{"compound": "triclinic CdHgZn2Se3Te", "space_group": "P1", "method": "LDA", "E_f [eV atom⁻¹]": -0.47}
{"compound": "ZrWPtS6", "space_group": "P3m1", "method": "rVV10", "remark": "without LO-TO splitting", "highest Γ-point phonon frequency [cm^-1]": 356}
{"compound": "full-Heusler HfRu2Sn", "method": "optPBE-vdW", "minimum optical phonon frequency ω_min at the Γ point (imaginary modes negative) [cm^-1]": 152.6}
{"compound": "cubic Ba3PtN", "space_group": "Pm-3m", "method": "r2SCAN", "V/N [A^3/atom]": 31.0}